Calculated properties

## Mg in place of Al or Ga at the interface of Al0.25Ga0.75As on GaAs(001), 1.56×10¹⁴ per cm²
HSE06 results
energy for Ga-site substitution in the GaAs interior with respect to the main interfacial site: -0.01 eV
impurity energy on the Ga sublattice in the first atomic plane of GaAs, referenced to the principal interfacial site: 0.00 eV
substitutional impurity energy on the gallium site in the second atomic plane of Al0.25Ga0.75As, referenced to the principal interface site: 0.00 eV
energy for Ga-site substitution in the Al0.25Ga0.75As interior with respect to the main interfacial site: 0.02 eV

## Be in place of In at the interface of Au(001) on InP(001), 1.43×10¹⁴ per cm²
r2SCAN results
remark: an idealized interface; this method failed its lab check on Si and Ge
energy for In-site substitution in the InP interior with respect to the main interfacial site: 0.58 eV
dopant energy when replacing indium in the seventh atomic layer on the InP side, referenced to the principal interface site: 0.41 eV
site energy for In-site substitution in the third atomic plane of InP (referenced to the main interfacial site): 0.00 eV
impurity energy on the In sublattice in the first atomic plane of InP, referenced to the principal interfacial site: 0.30 eV

## C_Si substitutional defect at the C54 TiSi2(311)/Si(111) interface, 1.3×10¹⁴ cm⁻²
r2SCAN results
remark: another sort of site lies lower; the contact is strongly strained; a lone dopant may differ; an idealized interface; this method failed its lab check
relative energy of the interstitial in the interior of C54-TiSi2 (main interface site = 0): 0.82 eV

## C_As at the Al0.25Ga0.75As/GaAs(001) interface, 1.56×10¹⁴ cm⁻²
r2SCAN results
energy for As-site substitution in the GaAs interior with respect to the main interfacial site: 0.12 eV
energy on the As site in the eighth atomic layer of GaAs relative to the main interface site: 0.12 eV
relative energy E_rel at the arsenic site in the 4th atomic plane of GaAs (main interface site as reference): 0.14 eV
substitutional impurity energy on the arsenic site in the second atomic plane of GaAs, referenced to the principal interface site: 0.15 eV
impurity energy on the As sublattice in the first atomic plane of Al0.25Ga0.75As, referenced to the principal interfacial site: 0.00 eV
energy for As-site substitution in the Al0.25Ga0.75As interior with respect to the main interfacial site: 0.04 eV

## S in place of Ge or Si at the interface of SiO2 on Si0.75Ge0.25(001), 1.66×10¹⁴ per cm²
r2SCAN results
remark: another sort of site lies lower; energies inside the oxide are probably several eV too high; a lone dopant may differ; an idealized interface; this method failed its lab check
site preference energy for O substitution in the interface, measured from the main interface site: -1.53 eV
energy for O-site substitution in the SiO2 interior with respect to the main interfacial site: -1.41 eV
energy for Si-site substitution in the SiO2 interior with respect to the main interfacial site: 8.08 eV

## C_N at the Al0.25Ga0.75N/GaN(0001) interface, 2.85×10¹⁴ cm⁻²
r2SCAN results
energy for N-site substitution in the GaN interior with respect to the main interfacial site: 0.01 eV
substitutional impurity energy on the nitrogen site in the sixth atomic plane of GaN, referenced to the principal interface site: 0.01 eV
relative energy E_rel at the nitrogen site in the 4th atomic plane of GaN (main interface site as reference): 0.00 eV
substitutional impurity energy on the nitrogen site in the second atomic plane of GaN, referenced to the principal interface site: 0.01 eV
impurity energy on the N sublattice in the first atomic plane of Al0.25Ga0.75N, referenced to the principal interfacial site: 0.08 eV
energy for N-site substitution in the Al0.25Ga0.75N interior with respect to the main interfacial site: 0.35 eV

## NiSi2(110)/Si(110) interface with In substituted for Si, 1.59×10¹⁴ cm⁻²
HSE06 results
remark: an idealized interface; the same calculation in r2SCAN failed its lab check
relative energy when substituting for Si in the bulk-like region of Si (main interface site = 0): 1.29 eV
ΔE (substituting for Si in Si atomic layer 3, relative to the main interface site): 0.91 eV
energy with respect to the main interfacial site when replacing Si in the first atomic layer of silicon: 0.05 eV
impurity energy on the Si sublattice in the first atomic plane of NiSi2, referenced to the principal interfacial site: 0.00 eV
energy for Si-site substitution in the NiSi2 interior with respect to the main interfacial site: 0.24 eV

## Sc occupying the Ti site at the junction of C49 TiSi2(021) with Si(110), 1.19×10¹⁴ cm⁻²
HSE06 results
remark: the contact is strongly strained; an idealized interface; the same calculation in r2SCAN failed its lab check
energy difference between the impurity replacing titanium in the third atomic layer of C49-TiSi2 and the impurity at the main interface site: 0.00 eV
relative substitution energy, Ti site, C49-TiSi2 bulk, vs. main interface site: 0.88 eV

## Bi in place of Ge or Si at the interface of Si0.5Ge0.5 on Si(111), 1.95×10¹⁴ per cm²
HSE06 results
remark: the alloy is an ordered stand-in
relative energy when substituting for Si in the bulk-like region of Si (main interface site = 0): 0.01 eV
energy with respect to the main interfacial site when replacing Si in the first atomic layer of silicon: 0.00 eV
energy for Ge-site substitution in the Si0.5Ge0.5 interior with respect to the main interfacial site: 0.07 eV

## S in place of Si at the interface of SiO2 on Si(001), model with a dimer, 1.69×10¹⁴ per cm²
r2SCAN results
remark: another sort of site lies lower; energies inside the oxide are probably several eV too high; a lone dopant may differ; an idealized interface; this method failed its lab check
relative energy when substituting for Si in the bulk-like region of Si (main interface site = 0): 0.98 eV
substitutional dopant energy in the sixth silicon atomic layer from the interface, referenced to the primary interface site: 1.01 eV
ΔE (substituting for Si in Si atomic layer 3, relative to the main interface site): 0.15 eV
energy at the substitutional site in the second Si atomic layer relative to the main interface site: 0.00 eV
energy with respect to the main interfacial site when replacing Si in the first atomic layer of silicon: 0.67 eV
site preference energy for O substitution in the interface, measured from the main interface site: -1.65 eV

## arsenic replacing silicon at the interface between ZrSi2(010) and Si(001), 1.69×10¹⁴ cm⁻²
HSE06 results
remark: the contact is strongly strained; an idealized interface; the same calculation in r2SCAN failed its lab check
relative energy when substituting for Si in the bulk-like region of Si (main interface site = 0): 0.77 eV
ΔE (substituting for Si in Si atomic layer 3, relative to the main interface site): 0.52 eV
substitutional impurity energy on the silicon site in the second atomic plane of ZrSi2, referenced to the principal interface site: 0.00 eV
site energy for Si-site substitution in the third atomic plane of ZrSi2 (referenced to the main interfacial site): 0.08 eV
energy for Si-site substitution in the ZrSi2 interior with respect to the main interfacial site: -0.14 eV

## Pt(001) contact on GaN(0001) with N replaced by S at the interface, 1.42×10¹⁴ cm⁻²
HSE06 results
remark: a lone dopant may differ; an idealized interface; the same calculation in r2SCAN failed its lab check on Si and Ge
energy for N-site substitution in the GaN interior with respect to the main interfacial site: 2.10 eV
relative energy E_rel at the nitrogen site in the 4th atomic plane of GaN (main interface site as reference): 0.95 eV
substitutional impurity energy on the nitrogen site in the second atomic plane of GaN, referenced to the principal interface site: 0.00 eV

## interfacial Cl interstitial, NiSi0.5Ge0.5(010) on Si0.5Ge0.5(001), 1.62×10¹⁴ cm⁻²
r2SCAN results
remark: a lone dopant may differ; an idealized interface; this method failed its lab check
relative energy of an interstitial in the bulk of Si0.5Ge0.5 (main interface site as zero): 1.63 eV
energy of an interstitial at the interface relative to the main interface site: 0.00 eV
relative energy of an interstitial in the bulk of NiSi0.5Ge0.5 (main interface site as zero): 2.78 eV

## carbon replacing silicon at the interface between WSi2(110) and Si(111), 1.95×10¹⁴ cm⁻²
r2SCAN results
remark: the contact is strongly strained; a lone dopant may differ; an idealized interface; this method failed its lab check
energy for Si-site substitution in the WSi2 interior with respect to the main interfacial site: 3.08 eV

## Mg in place of Ge or Si at the interface of Si on Si0.75Ge0.25(001), 1.66×10¹⁴ per cm²
HSE06 results
remark: the alloy is an ordered stand-in
energy for Si-site substitution in the Si0.75Ge0.25 interior with respect to the main interfacial site: 0.06 eV
site energy for Si-site substitution in the third atomic plane of Si0.75Ge0.25 (referenced to the main interfacial site): 0.00 eV
substitutional impurity energy on the silicon site in the second atomic plane of Si0.75Ge0.25, referenced to the principal interface site: 0.01 eV
relative energy when substituting for Si in the bulk-like region of Si (main interface site = 0): 0.28 eV

## Zn in place of Ge or Si at the interface of Ge on Si(001), 1.69×10¹⁴ per cm²
r2SCAN results
relative energy when substituting for Si in the bulk-like region of Si (main interface site = 0): 0.81 eV
substitutional dopant energy in the sixth silicon atomic layer from the interface, referenced to the primary interface site: 0.78 eV
ΔE (substituting for Si in Si atomic layer 3, relative to the main interface site): 0.68 eV
energy at the substitutional site in the second Si atomic layer relative to the main interface site: 0.63 eV
energy with respect to the main interfacial site when replacing Si in the first atomic layer of silicon: 0.36 eV
energy with respect to the main interfacial site when replacing Ge in the first atomic layer of germanium: 0.25 eV